First-principles data

1. Ag2PbAl2Sn3S8 (space group P21/c): r2SCAN+rVV10 volumetric mass density 4.85 g cm⁻³, energy above the lowest-energy combination of other phases 30 meV atom⁻¹, cohesive energy 3.95 eV per atom
2. Li10PbHg5Sn4Te20 (space group No. 23): r2SCAN+rVV10 rigidity modulus 11 GPa, Young's modulus of elasticity 28 GPa
3. Nb6AlBi (space group No. 123): r2SCAN total magnetic moment per atom 0.00 Bohr magnetons per atom
4. Sr2InPaO6 (space group No. 14): r2SCAN compression modulus 136 GPa
5. ordered AlSb0.5As0.5 (space group No. 122): r2SCAN+rVV10 total magnetic moment per atom 0.00 Bohr magnetons per atom
6. GdIn17As6Se36 (space group No. 1): r2SCAN+rVV10 (remark: the magnetic order is undecided) largest local moment 6.97 μ_B, magnetic polarization J 0.05 T, energy advantage of parallel spin alignment over the best alternative arrangement 0.0 meV per magnetic atom
7. LiTa4Se8 (space group No. 194): r2SCAN+rVV10 volume 21.2 Å^3/atom
8. CaCu2TiO4 (space group C2/c): HSE06 theoretical band gap Eg 3.10 eV
9. Pt3ZnSi5 (space group No. 15): r2SCAN average formation energy E_f for a vacancy set 1.15 eV
10. CaSc2Te4 (space group No. 62): r2SCAN total magnetic moment per atom 0.00 Bohr magnetons per atom
11. CsLiTe (space group No. 129): r2SCAN+rVV10 rigidity modulus 9 GPa, Young's modulus of elasticity 24 GPa
12. CsTaW3O12 (space group No. 198): PBEsol total magnetic moment per atom 0.00 Bohr magnetons per atom
13. Ca3ZnGe3 (space group C2/m): r2SCAN compression modulus 54 GPa
14. MnV3O7 (space group Pnma): r2SCAN+U rigidity modulus 39 GPa, Young's modulus of elasticity 102 GPa
15. Rb3Tl4I7 (space group No. 146), H_i defect: the study of a defect (r2SCAN, against HSE06's band edges) E_form (mid-gap Fermi level, growth conditions favoring the defect) 2.16 eV, defect formation energy of the +1 hydrogen interstitial at the valence band edge with respect to gaseous H2 0.59 eV
16. Rb4Ba4TiNb2WO15(O2) (space group No. 1): r2SCAN E_f -2.74 eV per atom
17. YNi2Zn3 (space group P6/mmm), (10-10) surface, no spin: r2SCAN specific surface energy 1.48 J m⁻²
18. Ni7Pt (space group No. 225): r2SCAN volumetric mass density 11.15 g cm⁻³, energy above the lowest-energy combination of other phases 10 meV atom⁻¹, cohesive energy 4.82 eV per atom, density of states at the Fermi level 1.11 per eV per atom
19. calcium chloride (space group No. 205): r2SCAN+rVV10 volumetric mass density 2.42 g cm⁻³, energy above the lowest-energy combination of other phases 19 meV atom⁻¹, cohesive energy 4.39 eV per atom; vs lab value: CaCl2 (Pnnm): density = 2.15 g/cm³ (given as specific gravity), cohesive energy = 1217.4 kJ/mol (298 K, standard enthalpy of atomisation)
20. Cs5Y6CuSe12 (space group No. 189): r2SCAN+rVV10 total magnetic moment per atom 0.00 Bohr magnetons per atom
21. Mg2ZnO3 (space group No. 15): r2SCAN+rVV10 volume 9.4 Å^3/atom
22. Pt3Rh4Se13 (space group No. 1): r2SCAN+rVV10 volumetric mass density 8.38 g cm⁻³, cohesive energy 4.25 eV per atom, density of states at the Fermi level 0.353 per eV per atom
23. Cs2SiP2 (space group No. 72): HSE06 theoretical band gap Eg 2.01 eV
24. Rb2LaCo4Ge4 (space group No. 139): r2SCAN+rVV10 largest local moment 1.25 μ_B, magnetic polarization J 0.00 T, unsigned degree of spin polarisation at EF 0.00 %, energy advantage of parallel spin alignment over the best alternative arrangement -37.4 meV per magnetic atom